Task: estimate the transition-state theory with Eckart tunneling on ωB97M-V//ωB97X-D3(BJ) result for the addition reaction MoO2Cl2 + HI → MoO(OH)Cl2I in the gas phase (remark: not checked against measurements; may be far slower at low pressure).
Answer: log10 of the reaction probability per collision (100 °C, high-pressure limit) -13.7, log10 of the reaction probability per collision (200 °C, high-pressure limit) -11.8, log10 of the reaction probability per collision (300 °C, high-pressure limit) -10.4 and log10 of the reaction probability per collision (400 °C, high-pressure limit) -9.5

Q: What does r2SCAN+rVV10 give for a bilayer of H-WSTe (Te-W-S from the bottom) on WSe2 in AbA BcB stacking (stacking listed bottom to top, anions in uppercase, layers strained to a common in-plane lattice constant) (remark: not checked against measurements)?
A: The theoretical band gap is 0.77 eV.

Q: What does r2SCAN + T-matrix and Boltzmann transport give for an As substitutional on N in β-silicon nitride (As_N at Wyckoff position 6h, q = 0, relaxed off-center, orientational average) (remark: this method missed its lab check; may not be converged in the phonon mesh; this method makes the pure crystal's conductivity far too high)?
A: The lattice thermal conductivity at 300 K (1e17 defects/cm³) is 204 W/(m K), the lattice thermal conductivity at 300 K (1e18 defects/cm³) is 197 W/(m K), the lattice thermal conductivity at 300 K (1e19 defects/cm³) is 156 W/(m K) and the lattice thermal conductivity at 300 K (1e20 defects/cm³) is 73.6 W/(m K).

Task: estimate the harmonic transition-state theory on rev-vdW-DF2 result for the reaction SiClI2* → SiI2* + Cl* on Si-terminated C49-TiSi2(021) (axes a < c < b) (remark: this method missed its lab check on barriers; an adsorbate has partly split; the barrier may be far too high, as the path may not begin at the reactant's lowest pose).
Answer: log10 of the backward rate constant in s⁻¹ (300 °C, per site at unit coverages) 1.7

Q: What does HSE06-D3//r2SCAN+rVV10 give for fluorinated α-Al2O3(0001) (15.3 bridging F/nm²) with adsorbed MoCl5 (coverage 0.73 × 10¹⁴ cm⁻², molecular state) (remark: not checked against measurements)?
A: The adsorption energy (negative if bound) is -0.63 eV.

Task: estimate the r2SCAN+rVV10 result for ZrO2 in the monoclinic P21/c phase (epitaxially strained to the (011) plane of the polar phase at -2% biaxial strain, in its own lowest-energy orientation).
Answer: monoclinic angle 96.6 degrees, volume per cation site 35.74 Å³ and mean in-plane stress (positive if tensile) 4.1 GPa

Q: What does B2GP-PLYP-D3(BJ)//ωB97X-D3(BJ) give for the Cl⁺ + Sr + 2e⁻ channel in the electron ionization of gas-phase SrCl (remark: not checked against measurements)?
A: The thermochemical threshold energy at 0 K is 17.16 eV.

Task: estimate the DFT (PBEsol) result for HfO2, tetragonal, S.G. P42/nmc, cation sites 3.12% Sc and 3.12% Nb (zero external stress, random alloy modelled by one Hf30ScNbO64 SQS) (remark: not checked against measurements).
Answer: shortest edge of the pseudocubic cell 5.042 Å, middle edge of the pseudocubic cell 5.043 Å and longest edge of the pseudocubic cell 5.168 Å

Task: estimate the r2SCAN+rVV10 result for a Cl atom (bonded to Si of the surface; Cl-surface Si 2.07 Å) of reacted Cl2 (split into 2 × Cl (on Si)) on Si(100)-(2×1), with one Cl on each dimer atom (coverage 0.85 per nm²) (remark: other products may be lower).
Answer: height above the adsorbate-free surface's top heavy atom -0.5 Å

Task: estimate the r2SCAN on HSE06 geometries result for the vacancy–N complex (v_O–N_O) in B4 zinc oxide (charge +2, spin 1/2, about Cs symmetry, nucleus: N with 4 Zn at 1.88 to 2.07 Å, part of the defect and with the most spin) (remark: in a test radical the isotropic part was over 25% off the all-electron value).
Answer: isotropic ¹⁴N hyperfine coupling a 40.1 MHz and axial ¹⁴N hyperfine coupling b (A∥ = a + 2b) 27.8 MHz

Q: What does LC-ωPBE-D3(BJ)/SMD//B3LYP-D4 with no outer waters give for the aqueous conversion of [Ag(C2H8N2)(H2O)2]⁺ (roughly tetrahedral, singlet, ligand bound by 2 amine N) to [Ag(C2H8N2)(H2O)]⁺ (linear, singlet, ligand bound by 1 amine N) (balanced by liquid water; ligand, in any protonation state: ethylenediamine) (remark: not checked against measurements)?
A: The standard Gibbs energy change at 25 °C is 5.3 kJ/mol.

Q: What does HSE06//r2SCAN+rVV10 give for the removal of one surface atom as SiF4(g) on amorphous SiO2 with F (rearranged, 2.8 O replaced per nm², 2 F added per O removed) (surface area of 1.45 nm² per cell) (remark: not checked against measurements; an upper bound; one patch of a glass that a learned potential made)?
A: The removal energy (at the easiest site found, with any ligands taken from the surface) is 3.55 eV.

Task: estimate the HSE06 hybrid DFT result for the vacancy–B complex (v_C–B_C) in 4H-silicon carbide (4H polytype, charge 0, spin 1/2, on the quasi-cubic site of C and the quasi-cubic site of C, about C1 symmetry, nucleus: C with 4 Si at 1.87 to 1.88 Å, 4.87 Å from the atom with the most spin).
Answer: principal ¹³C hyperfine value (smallest in size) 17.8 MHz, principal ¹³C hyperfine value (middle in size) 18.3 MHz, principal ¹³C hyperfine value (largest in size) 28.6 MHz and core-polarization part of the isotropic ¹³C hyperfine coupling -3.16 MHz

Task: estimate the rev-vdW-DF2//r2SCAN+rVV10 result for the reaction In* + 3 F* + 2 SiBr4(g) → In vacancy + InFBr2(g) + 2 SiFBr3(g) at a top In atom (originally bonded to 3 O and 3 F) on F-terminated bixbyite In2O3(111) (3.4 F nm⁻²) (surface area of 1.78 nm² per cell) (remark: r2SCAN+rVV10 missed its lab check on which materials etch).
Answer: overall reaction energy per atom removed 2.93 eV

Q: What does LAK on r2SCAN geometries give for a Zn atom (neighbours O at 1.96, 1.96 and 2.01 Å; nearest metal Zn at 2.65 Å; 1.84 Å from the defect) with the most spin in its sphere at an O vacancy (charge +1; the missing O was bonded to 3 In and 1 Zn; nearest metals Zn at 1.8 Å, In at 2.1 Å, In at 2.2 Å, In at 2.8 Å and Zn at 3.0 Å) in non-crystalline In–Ga–Zn oxide with [In]:[Ga]:[Zn] = 5:1:3 (remark: not checked against measurements; a learned potential made the glass; it may ionize in a larger cell; the isotropic part lacks core polarization; this form is never the stable one in HSE06)?
A: The isotropic ⁶⁷Zn hyperfine coupling is 258 MHz, the principal ⁶⁷Zn hyperfine value (smallest in size) is 249 MHz, the principal ⁶⁷Zn hyperfine value (middle in size) is 251 MHz and the principal ⁶⁷Zn hyperfine value (largest in size) is 275 MHz.

Q: What does a collision-limit estimate on ωB97M(2)//PBE0-D3(BJ) give for the gas-phase reaction MnCp(CO)2(PF3) → MnCp(CO)2 + PF3 (remark: not checked against measurements; far from the other functionals; a ground state's spin is unsure)?
A: The log10 of an upper bound on the high-pressure rate constant in s⁻¹ (200 °C) is -13.9, the log10 of an upper bound on the high-pressure rate constant in s⁻¹ (300 °C) is -7.9 and the log10 of an upper bound on the high-pressure rate constant in s⁻¹ (400 °C) is -3.7.